zinc-blende GaAs [F-43m], N on As's site next to Si on As's site, charge -1, Cs symmetry by PBEsol at r2SCAN's lattice => mean N–Ga distance over 4 neighbors of the defect N atom in a 64-site cell with one k-point 2.074 Å, mean Si–Ga distance over 4 neighbors of the defect Si atom in a 64-site cell with one k-point 2.394 Å